DFT results

Formula; Symmetry; Method; Remark; Result
HfBaN2; I-42d; PBEsol; -; "hole mass (harmonic mean over directions) 0.798 m_e; shear modulus (Hill average) 30.47 GPa; Young's modulus (Hill average) 82.11 GPa; elastic constant C11 187.3 GPa; elastic constant C12 68.57 GPa; elastic constant C13 75.63 GPa"
Li2RbCsS2; P4mm; PBEsol; -; "hole mass (harmonic mean over directions) 1.071 m_e; shear modulus (Hill average) 14.96 GPa; Young's modulus (Hill average) 36.96 GPa; elastic constant C11 49.93 GPa; elastic constant C12 11.41 GPa"
Ca3PBr3; Pm-3m; r2SCAN; -; hole mass (harmonic mean over directions) 0.454 m_e
AlSc2Cu3O6; C2/m; PBEsol; doubtful; hole mass (harmonic mean over directions) 2.829 m_e
CuRbSe; P-6m2; MN15-L; -; hole mass (harmonic mean over directions) 0.380 m_e
BaPtSeO6; P312; PBEsol; -; "hole mass (harmonic mean over directions) 3.942 m_e; shear modulus (Hill average) 43.66 GPa; Young's modulus (Hill average) 115.6 GPa; elastic constant C11 215.1 GPa; elastic constant C12 114.5 GPa"
Zn6SnO8; Fm-3m; PBEsol; -; "hole mass (harmonic mean over directions) 0.811 m_e; shear modulus (Hill average) 59.22 GPa; Young's modulus (Hill average) 157.3 GPa; elastic constant C11 207.0 GPa; elastic constant C12 125.3 GPa"
Rb2Mg2SbBi; P4mm; PBEsol; -; "hole mass (harmonic mean over directions) 0.435 m_e; shear modulus (Hill average) 13.14 GPa; Young's modulus (Hill average) 32.63 GPa; elastic constant C11 49.36 GPa; elastic constant C12 7.49 GPa"
CsSbTe2; R-3m; PBEsol; doubtful; hole mass (harmonic mean over directions) 0.439 m_e
Na2Sb2STe2Se; P1; optB86b-vdW; -; hole mass (harmonic mean over directions) 0.470 m_e
Cd5BeTe6; R3; TASK; -; hole mass (harmonic mean over directions) 0.359 m_e
Cs2SrSnCl6; Fm-3m; r2SCAN; -; hole mass (harmonic mean over directions) 0.812 m_e
HfAl2O5; C2/c; r2SCAN+D3(BJ)-ATM; -; hole mass (harmonic mean over directions) 1.287 m_e
CaSrBa2C4O12; Pm; r2SCAN; doubtful; hole mass (harmonic mean over directions) 2.675 m_e
BiGaSO6; P312; PBEsol; -; "hole mass (harmonic mean over directions) 0.631 m_e; shear modulus (Hill average) 71.17 GPa; Young's modulus (Hill average) 186.6 GPa; elastic constant C11 304.1 GPa; elastic constant C12 151.4 GPa"
ZnPb2SSe2; Imm2; r2SCAN+SOC; -; hole mass (harmonic mean over directions) 0.724 m_e